Crystal & Symmetry & Method & Bader charge of Au [e] \\
\hline
Cs2AgAu & Cmcm & DFT-r2SCAN & -0.96 \\
cubic LuAuSn & F-43m, cubic & DFT-r2SCAN & -1.61 \\